| compound | symmetry | method | electron density of states mass [m_e] | effective density of conduction states at 300 K [per cm³] | distance to the next conduction band [eV] | hole mass [m_e] | hole density of states mass [m_e] | effective density of valence states at 300 K [per cm³] |
|---|---|---|---|---|---|---|---|---|
| C6H6N4O3Pb | P-1 | r2SCAN+rVV10 | 8.5 | 6.2e+20 | 0.35 | 4.7 | 6.3 | 4e+20 |